DFT results

PET-OMat-S (machine-learned potential) gives CsK₅Cl₆ (No. 12) an enthalpy of formation of -2.1 eV per atom.
PBEsol+D3(BJ) gives the point defect Vac_{Sb}⁰ in Cd₂Sb₂Te₅ (No. 164) (36-atom cell, μi = μi(pure element)) (remark: doubtful: it includes the strain energy of another functional's geometry) a formation energy E_f of 2.1 eV.
DFT (PBEsol) predicts that a (112̄0)-oriented surface of ordered CdS₀.₆Se₀.₄ (No. 160) (4.2 Å thin film) has a specific surface energy of 0.3 J/m^2.
DFT (PBE) predicts that the (10-10) surface of TiMoN2 (P-3m1) (9.9 Å film) has a work function Φ of 4.2 eV.